Task: estimate the PBE result for the (010) facet of Ge2Sc2Se2Te3 (space group Cm) (11.4-Å-thick slab).
Answer: VBM depth below vacuum 4.68 eV

Task: estimate the r2SCAN+D3(BJ)-ATM result for the (001) facet of GeSnO4 (space group P21/c) (5.1-Å-thick slab).
Answer: VBM depth below vacuum 7.75 eV